Computed values

According to transition-state theory on r2SCAN+rVV10, the reaction F* + H* → HF(g) (recombinative desorption) at two bonded surface atoms (Ge-F and Sn-H) on otherwise H-covered Ge(110) (1.36 nm² cell) (remark: this method missed its lab check on barriers) has a log10 of the rate constant of crossing the barrier in s⁻¹ (300 °C) of -3.5, a log10 of the rate constant of crossing the barrier in s⁻¹ (400 °C) of -1.1 and a log10 of the rate constant of crossing the barrier in s⁻¹ (500 °C) of 0.8.